Calculated properties

crystal; symmetry; method; remark; result
Br6 Cs1 Li1 Sn1; P312; DFT-PBEsol; -; "C44 5.15 GPa; max. Γ phonon freq. (computed cell) 264.0 cm⁻¹; νH 0.319; longitudinal sound speed in the polycrystalline material 2.206 km/s; polycrystalline transverse sound velocity 1.139 km/s; elastic-constant Debye temperature TD 114.0 K"
Sc2IrCu; Fm-3m; DFT-r2SCAN; -; "C44 62.95 GPa; νH 0.337; longitudinal sound speed in the polycrystalline material 4.858 km/s; polycrystalline transverse sound velocity 2.407 km/s; elastic-constant Debye temperature TD 314.1 K"
ordered TiIn0.5Al0.5; P4/mmm; PET-OMat-S (machine-learned potential); -; "C44 82.17 GPa; νH 0.261; longitudinal sound speed in the polycrystalline material 5.636 km/s; polycrystalline transverse sound velocity 3.205 km/s; elastic-constant Debye temperature TD 406.7 K"
Se5 Sn1 Sr4; R-3m; PET-MAD-S 1.6 (machine-learned potential); -; "C44 37.67 GPa; νH 0.232; longitudinal sound speed in the polycrystalline material 4.240 km/s; polycrystalline transverse sound velocity 2.505 km/s; elastic-constant Debye temperature TD 265.1 K"
Al1 Cu1 Si2 Sr1; I-4m2; MACE-MPA-0 (machine-learned potential); -; "C44 49.18 GPa; νH 0.254; longitudinal sound speed in the polycrystalline material 5.590 km/s; polycrystalline transverse sound velocity 3.211 km/s; elastic-constant Debye temperature TD 401.4 K"
SnGe2SiS8; P-4; MACE-MPA-0 (machine-learned potential); -; "C44 21.18 GPa; νH 0.233; longitudinal sound speed in the polycrystalline material 3.710 km/s; polycrystalline transverse sound velocity 2.189 km/s; elastic-constant Debye temperature TD 244.6 K"
RaPbSO6; P312; PET-MAD-S 1.6 (machine-learned potential); -; "C44 47.89 GPa; νH 0.301; longitudinal sound speed in the polycrystalline material 4.660 km/s; polycrystalline transverse sound velocity 2.486 km/s; elastic-constant Debye temperature TD 334.7 K"
S1 Te2 Zn3; P6_3mc; Stillinger-Weber (force field); -; "C44 25.58 GPa; νH 0.329; longitudinal sound speed in the polycrystalline material 4.889 km/s; polycrystalline transverse sound velocity 2.468 km/s; elastic-constant Debye temperature TD 279.9 K"
ordered Cd0.4Zn0.6S0.8Te0.2; R3m; PET-OMAD-S (machine-learned potential); -; "C44 15.33 GPa; νH 0.350; longitudinal sound speed in the polycrystalline material 4.213 km/s; polycrystalline transverse sound velocity 2.025 km/s; elastic-constant Debye temperature TD 238.8 K"
ordered KGe0.5Sn0.5Bi; P3m1; PET-MAD-S 1.6 (machine-learned potential); -; "C44 13.74 GPa; νH 0.241; longitudinal sound speed in the polycrystalline material 2.763 km/s; polycrystalline transverse sound velocity 1.613 km/s; elastic-constant Debye temperature TD 160.9 K"
ordered In0.2Ga0.8P0.2Sb0.8; I-4; PET-MAD-S 1.6 (machine-learned potential); -; "C44 38.54 GPa; νH 0.252; estimated Vickers hardness (empirical correlation) 4.525 GPa; longitudinal sound speed in the polycrystalline material 4.083 km/s; polycrystalline transverse sound velocity 2.351 km/s; elastic-constant Debye temperature TD 256.2 K"
K1 Li1 S1; P-6m2; PET-MAD-S 1.6+D3(BJ) (machine-learned potential); -; "C44 16.12 GPa; νH 0.213; longitudinal sound speed in the polycrystalline material 5.516 km/s; polycrystalline transverse sound velocity 3.330 km/s; elastic-constant Debye temperature TD 388.9 K"
In2 Lu1 Zr3; P-3m1; PET-OMat-S (machine-learned potential); -; "C44 38.37 GPa; νH 0.286; longitudinal sound speed in the polycrystalline material 4.185 km/s; polycrystalline transverse sound velocity 2.291 km/s; elastic-constant Debye temperature TD 266.2 K"
AuInSb; R-3m; MACE-MPA-0 (machine-learned potential); -; "C44 14.58 GPa; νH 0.443; longitudinal sound speed in the polycrystalline material 2.799 km/s; polycrystalline transverse sound velocity 0.894 km/s; elastic-constant Debye temperature TD 102.4 K"
Fe1 La2 Sn1; R3m; PET-OMat-S (machine-learned potential); not the ground state; "C44 20.66 GPa; νH 0.262; longitudinal sound speed in the polycrystalline material 2.997 km/s; polycrystalline transverse sound velocity 1.702 km/s; elastic-constant Debye temperature TD 187.1 K"
As2 Ga4 N1 Sb1; I-4; PET-MAD-S 1.6 (machine-learned potential); -; "C44 57.23 GPa; νH 0.253; estimated Vickers hardness (empirical correlation) 6.656 GPa; longitudinal sound speed in the polycrystalline material 4.846 km/s; polycrystalline transverse sound velocity 2.786 km/s; elastic-constant Debye temperature TD 335.9 K"